Formula & Space group & Case & Method & Result \\
\hline
trigonal ordered Mg$_{2}$Zn$_{0.5}$Hg$_{0.5}$As$_{2}$ & P3m1 & 2/2 SL & EV93 & median optical transition energy 3.238 eV \\
CoNi3Se2S2 & P-42m & 2 + 2 superlattice & MGGAC & D(E) averaged from about 0.4 eV below to about 0.4 eV above E$_{F}$ 0.633 states/eV per atom; spin polarization ratio near the Fermi energy 36.06 %; max. atomic spin moment m$_{s}$ 1.800 Bohr magnetons \\